## AsRhSb (P2₁/c)
r²SCAN+rVV10 results
heat of formation: -0.57 eV atom⁻¹

## RbTe₂Y (P6₃/mmc)
r2SCAN results
heat of formation: -1.66 eV atom⁻¹